First-principles data

DFT-LDA run on Ag2Au2SbSn [P4mm, #99] (remark: doubtful: it includes the strain energy of another functional's geometry) finished: energy of mixing from Ag4SnSb and Au4SnSb in the P4mm structure = -55.16 meV/atom